First-principles data

Task: estimate the TASK on r2SCAN geometries result for cubic diamond (Fd-3m) with 0.781% substitution of C by Te (dopant density 1.4×10²¹ cm⁻³) (ordered doping, neutral 3m-symmetry centers, lattice parameters constrained to undoped r2SCAN values, excluding spin-orbit coupling) (remark: not checked against measurements; another form is close in energy, and other methods may prefer it).
Answer: calculated average energy of the Te p in-gap band measured from the valence-band maximum 3.59 eV, calculated Te p gap-state band bottom, measured from the valence-band maximum 3.28 eV, calculated top of the Te p level in the gap, above the valence band edge 3.79 eV, occupation of the Te p level between the VBM and CBM 100 % and Te site projection of the Te p impurity level in the gap 34 %